DFT results

Sc3ZnO in Pm-3m
functional: r2SCAN
Sc–O nearest-neighbor distance: 2.17 angstrom
Sc–Zn nearest-neighbor distance: 3.07 angstrom

monoclinic CdCl2·2H2O in C2/m
functional: r2SCAN + SOC
E_g (r2SCAN+SOC): 4.42 eV

K3Cr2VTe6 in C2/m
functional: r2SCAN+rVV10
chromium site moment: 3.24 μB
vanadium site moment: 2.16 μB

monoclinic CuVO3 in Cm
functional: r2SCAN
second-order elastic constant C46: -10.0 GPa